First-principles data

compound, space group, case, method, remark, "equilibrium activation energy for diffusion by the interstitial mechanism, relative to its most stable site (Ta-rich limit) [eV]", "equilibrium activation energy for diffusion by the interstitial mechanism, relative to its most stable site (N-rich limit) [eV]"
Ta2N, P-31m, "Mg impurity, rich limits set by the pure elements or spontaneous vacancies, ignoring other compounds", PBEsol on r2SCAN geometries, not checked against measurements, 8.00, 9.59